cubic Sc2ZnIn (Fm-3m) by PET-OMat-S (machine-learned potential) => V/N 20.8 Å³/atom
rhombohedral RbTlSn2Cl6 (R3) by HSE06 hybrid DFT => formation energy -1.29 eV atom⁻¹
L12 Pd3Sn, +1.2% (001) biaxial strain by vdW-DF2 => energy difference ΔE with respect to the unstrained lattice 1.731 meV/atom, avg. in-plane stress (+ = tension) 1.417 GPa
Cu3AuAl4 (P4/mmm), on the lattice of Rh3AuAl4 by r2SCAN meta-GGA => average nearest-neighbor distance 2.603 angstrom, average nearest-neighbor distance at the 8-coordinate Cu site 2.579 angstrom
rhombohedral ordered Cd0.8Hg0.2Se (R3m), at a pressure of 8 GPa by HSE06 hybrid DFT => length of lattice vector a 4.181 angstrom, c-axis lattice parameter 51.10 angstrom, ρ_calc 6.729 g/cc, average nearest-neighbor distance 2.557 angstrom
Hf4PdZn (Cmmm) by AM05 (remark: doubtful: it includes the strain energy of another functional's geometry) => formation energy -0.35 eV atom⁻¹
tetragonal CsRbCa2Bi2 (P4mm) by MS0 => average electron effective mass 0.17 m0
Cu3Au-type HfIr3, strained +0.75% in shear between [001] and [110] by HISS (remark: without LO-TO splitting) => top zone-centre optical mode 188 cm⁻¹
trigonal AuCuAl (P3m1) by DFT (PBEsol) (remark: doubtful: the cell is unstable against strain in DFT) => c11 228.2 GPa, c12 117.0 GPa, c13 86.80 GPa, c33 230.2 GPa, c44 18.15 GPa
rhombohedral NbS2 (R-3m) by PBEsol+DMFT => largest paramagnetic-state d-shell local moment at long times 0.156 μ_B, largest instantaneous d-shell moment m_inst 1.675 μ_B, mass enhancement factor 1.115
AgCuMgSnTe4 (I-4), +2% uniaxial strain along [001] by HSE06 hybrid DFT => calculated minimum direct energy gap 0.863 eV, energy difference ΔE with respect to the unstrained lattice 1.144 meV/atom, axial stress under uniaxial loading (tensile positive) 0.592 GPa
tetragonal ordered InP0.2As0.8 (I-4) by GFN1-xTB (tight binding) (remark: without LO-TO splitting) => top zone-centre optical mode 326 cm⁻¹
orthorhombic Fe3PtCo2 (Cmmm) by DFT (PBEsol) => total magnetic moment per atom 1.86 μB/atom
BaSrCa2P2O (I4mm), -1% uniaxial strain along [001] by DFT-LDA => energy difference ΔE with respect to the unstrained lattice 0.787 meV/atom, axial stress under uniaxial loading (tensile positive) -1.019 GPa
tetragonal LaPdInGa2 (I-4m2) by DFT-LDA => formation energy -0.69 eV atom⁻¹
monoclinic HfTiNi2Si8 (P2/m) by AM05 => near-Fermi-level density of states (DOS, window half-width ≈ 0.4 eV) 0.361 states/eV per atom, TiNiSi4–HfNiSi4 mixing energy (R-3m endmembers as reference) 6.547 meV/atom